When InMo (P4/nmm, tetragonal) is calculated with GGA-PBEsol, the density of states within about 0.2 eV of the Fermi energy is 0.508 states/eV per atom.
When Ca4AgSnN2 (Amm2, orthorhombic) (uniaxially strained by +2.4% along [001]) is calculated with r2SCAN-L, the density of states within about 0.2 eV of the Fermi energy is 0.282 states/eV per atom.
When Fe7Sn (I4/mmm, tetragonal) is calculated with BEEF-vdW, the density of states within about 0.2 eV of the Fermi energy is 0.721 states/eV per atom, the spin polarisation of the electronic states near the Fermi level is -42.14 % and the highest spin moment of any atom is 2.531 Bohr magnetons.
When Ir4CuPd3 (Fmm2, orthorhombic) (in the Ir4CuNi3 lattice) is calculated with r²SCAN, the density of states within about 0.2 eV of the Fermi energy is 0.941 states/eV per atom.
When hcp Cr (P63/mmc, hexagonal) is calculated with HSE, the density of states within about 0.2 eV of the Fermi energy is 0.621 states/eV per atom, the Fermi-surface average of v_F is 6.511 10⁵ m/s and the energy relative to the body-centred cubic (bcc) structure is 554.7 meV per atom.
When NiAg6Al (P4/mmm) is calculated with r²SCAN, the density of states within about 0.2 eV of the Fermi energy is 0.416 states/eV per atom, the arithmetic mean of the Voigt and Reuss shear moduli is 32.51 GPa, the Young's modulus (Voigt–Reuss–Hill average) is 89.22 GPa, the c11 is 135.8 GPa, the c12 is 111.2 GPa and the c13 is 102.4 GPa.
We ran optB88-vdW on HfZrSnSe6 (P3m1, trigonal) (under an applied pressure of 0.5 GPa) and found that its density of states within about 0.2 eV of the Fermi energy is 0.396 states/eV per atom.
When RuSi (P21/c, monoclinic) is calculated with r²SCAN, the density of states within about 0.2 eV of the Fermi energy is 0.479 states/eV per atom.
We ran r²SCAN on MgIn2S3 (P-3m1, trigonal) and found that its density of states within about 0.2 eV of the Fermi energy is 0.366 states/eV per atom, its arithmetic mean of the Voigt and Reuss shear moduli is 27.96 GPa, its Young's modulus (Voigt–Reuss–Hill average) is 73.75 GPa, its c11 is 104.7 GPa, its c12 is 44.16 GPa and its c13 is 50.99 GPa.
When V4Si2CN (P-3m1, trigonal) is calculated with MS1, the density of states within about 0.2 eV of the Fermi energy is 0.634 states/eV per atom.
When ScZrP2 (R-3m, rhombohedral) is calculated with GGA-PBEsol, the density of states within about 0.2 eV of the Fermi energy is 0.382 states/eV per atom, the Fermi-surface average of v_F is 6.208 10⁵ m/s, the arithmetic mean of the Voigt and Reuss shear moduli is 75.74 GPa, the Young's modulus (Voigt–Reuss–Hill average) is 188.9 GPa, the c11 is 221.7 GPa and the c12 is 62.34 GPa.
We ran EV93 on WPt4 (I4/m) and found that its density of states within about 0.2 eV of the Fermi energy is 0.848 states/eV per atom.